{"compound": "Be3ZnO4", "space_group": "I-42m", "method": "B3PW91", "computed smallest direct gap [eV]": 6.596}
{"compound": "YSi₂TaO₈", "space_group": "I-4m2", "method": "DFT (LDA)", "computed smallest direct gap [eV]": 3.535}
{"compound": "sodium hydride", "space_group": "P6₃/mmc", "method": "DFT-PBEsol", "computed smallest direct gap [eV]": 2.548}
{"compound": "CdIn₂SnO₆", "space_group": "R3", "system": "+3% uniaxial strain along [1-100], other dimensions held", "method": "hybrid DFT (HSE06)", "computed smallest direct gap [eV]": 2.413}
{"compound": "ordered Sc₀.₅Al₀.₅N", "space_group": "R3m", "system": "-3% biaxial strain in the (11-20) plane, other dimensions held", "method": "DFT (r2SCAN)", "computed smallest direct gap [eV]": 3.568}
{"compound": "YGe₂TaO₈", "space_group": "I-4", "method": "B3LYP", "computed smallest direct gap [eV]": 5.516}
{"compound": "ZnS", "space_group": "P3m1", "system": "-1% biaxial strain in the (10-10) plane", "method": "DD-r2SCANH", "remark": "doubtful: the k-mesh, or the interpolation on it, may be too coarse", "computed smallest direct gap [eV]": 3.866, "experiment": "unstrained ZnS (zincblende, F-43m): band gap = 3.8 eV (direct)"}
{"compound": "KScCdF₆", "space_group": "P312", "method": "DFT (LDA)", "computed smallest direct gap [eV]": 5.079}